First-principles data

Task: estimate the HSE06 result for an O vacancy holding one H in amorphous InGaZnO4 (mean over 5 sites with 2 Ga + 1 Zn around the site) (remark: a learned potential made the glass; not checked against measurements; the RPA puts such levels lower in energy; leaves out sites that trap nothing; some of its traps are shallow in r2SCAN, and may ionise in a larger cell).
Answer: (-1/+1) level's depth below the conduction band minimum -0.76 eV and thermodynamic transition level ε(+1/-1) measured downwards from the CBM, after any downhill hop in each charge state -0.78 eV